Computed values

formula & space group & case & functional & remark & result \\
\hline
NiSi & Pnma & Cu in solid solution, chemical-potential range limited by precipitation of the pure elements or by vacancies forming spontaneously, without other compounds as competing phases & optB86b-vdW on r²SCAN geometries & the same calculation in r2SCAN missed its lab check & Ni-rich equilibrium activation enthalpy of diffusion via V_Ni, with its most stable site as the zero of energy 5.48 eV; Ni-rich equilibrium activation enthalpy of diffusion via V_Si, with its most stable site as the zero of energy 2.06 eV; Si-rich equilibrium activation enthalpy of diffusion via V_Ni, with its most stable site as the zero of energy 3.17 eV; Si-rich equilibrium activation enthalpy of diffusion via V_Si, with its most stable site as the zero of energy 3.67 eV \\
NiAl & Pm-3m & Na in solid solution, chemical-potential range limited by precipitation of the pure elements or by vacancies forming spontaneously, without other compounds as competing phases & PBEsol on r²SCAN geometries & the same calculation in r2SCAN missed its lab check; this route is in doubt & Ni-rich equilibrium activation enthalpy of diffusion via V_Ni, with its most stable site as the zero of energy 5.41 eV; Ni-rich equilibrium activation enthalpy of diffusion via V_Al, with its most stable site as the zero of energy 2.80 eV; Al-rich equilibrium activation enthalpy of diffusion via V_Ni, with its most stable site as the zero of energy 2.63 eV; Al-rich equilibrium activation enthalpy of diffusion via V_Al, with its most stable site as the zero of energy 4.48 eV \\